Calculated properties

formula; space group; system; method; remark; result
monoclinic HfO2; -; Zr_Hf–Sc_Hf, charge 0, spin 1/2, about C1 symmetry, nucleus: O with 3 Hf at 2.04 to 2.18 Å, 2.71 Å from the atom with the most spin; r2SCAN on HSE06 geometries; the sign means little, as η is near 1; nuclear quadrupole coupling constant of ¹⁷O -1.51 MHz
alpha-quartz SiO2; P3221; interstitial Ir, charge 0, spin 1/2, about C1 symmetry, nucleus: O with 2 Si at 1.61 to 1.63 Å, 2.71 Å from the atom with the most spin; r2SCAN on HSE06 geometries; -; "nuclear quadrupole coupling constant of ¹⁷O -5.04 MHz; Voronoi spin population of the atom 0.052 electrons"